Al1 Ga1 O3 (space group Cm) / r²SCAN / ΔH_f: -2.68 eV atom⁻¹
Ga2 In1 N4 Sc1 (space group P3m1) / CAM-B3LYP / calculated bandgap: 5.19 eV